Calculated properties

According to r2SCAN+rVV10//rev-vdW-DF2, acac adsorbed on Ir(111) (acac: acetylacetonate) (remark: the same calculation in rev-vdW-DF2 missed its lab check) has a formation energy (gas-phase references: CH4, H2O, H2) of 4.54 eV.
According to HSE06 (relaxed in HSE06), one added water molecule (whole or as two hydroxyls) in amorphous In-Zn oxide (In:Zn = 1:5) (at a site beside a void where it rests at charge 0 as two hydroxyls, with O bonded to Zn at 1.98 Å, Zn at 2.01 Å, In at 2.25 Å, and O bonded to Zn at 1.98 Å, In at 2.24 Å, Fermi level at the conduction band minimum, against water vapour) (remark: a learned potential made the glass; not checked against measurements, and a related check on crystals missed; without dispersion; one site in one model) has a formation energy at charge 0 of -1.76 eV.
At the optB88-vdW//rev-vdW-DF2 level, cyclo[C(CHCH)CCCHCHCH] adsorbed on Mo(321) (remark: the same calculation in rev-vdW-DF2 missed its lab check) shows a ΔE_form (ref. CH4(g) and H2(g)) of 6.15 eV.
According to rev-vdW-DF2, Ni(cyclo[CCHCHCHCH]) adsorbed on Ni/Si-terminated NiSi(010) (axes b < a < c) (remark: this method missed its lab check) has a reaction energy of formation from solid nickel, gaseous CH4 and gaseous H2 of 4.68 eV.
According to RPBE, the Ru vacancy on hcp Ru(10-12) (in a larger cell of 128 sites, ideal cut, lowest-energy termination) (remark: not checked against measurements) has a formation energy relative to the bulk of 0.70 eV.
At the rev-vdW-DF2 level, MoCp2 adsorbed on Mo/Si-terminated tetragonal MoSi2(110) (remark: this method missed its lab check) shows a reaction energy of formation from solid molybdenum, gaseous CH4 and gaseous H2 of 9.78 eV.
According to HISS, F_i in a melt-quenched a-InGaZnO4 model, dT/dt = -3 K/ps during the quench (mean across sites, EF at CBM, reservoir ½F2) (remark: a learned potential made the glass; not checked against measurements) has a formation energy at charge -1 of -3.64 eV.
According to DD-PBE0, interstitial fluorine in amorphous indium zinc oxide (In:Zn = 5:1) (site where it relaxes to a fluoride ion in the -1 charge state, d(F–In) = 2.18, 2.21, 2.23 Å, EF = EC, μ_F = ½E(F2)) (remark: a learned potential made the glass; not checked against measurements; one site in one model) has a formation energy at charge -1 of -3.20 eV.
According to DFT-r2SCAN, the self-adatom on the (110) surface of face-centered cubic aluminum (unreconstructed) (remark: not checked against measurements; this ideal face wouldn't be stable in equilibrium) has a formation energy relative to the bulk of 0.03 eV.
According to r2SCAN+rVV10//rev-vdW-DF2, Rh(111) with adsorbed CHCHO (remark: the same calculation in rev-vdW-DF2 missed its lab check; the slab's lower magnetic state isn't used) has a formation energy (gas-phase references: CH4, H2O, H2) of 2.31 eV.
According to rev-vdW-DF2, SiHCH3 adsorbed on the Co/Si-terminated CoSi2(110) surface (remark: this method missed its lab check) has a formation energy (gas-phase references: CH4, SiH4, H2) of -0.63 eV.
According to HISS, interstitial hydrogen near the HfO2/Si(001) heterointerface (0.9 Å into the Si from interface 1, the upper (001) face of Si against HfO2, bonded to 1 O at charge +1, bonded to 1 Si at charge -1, Fermi level at the VBM of Si, against H2 molecules) (remark: one site in one model; not checked against measurements) has a formation energy of the defect with charge q = 0 of 1.53 eV and a formation energy of the defect with charge q = -1 of 1.51 eV.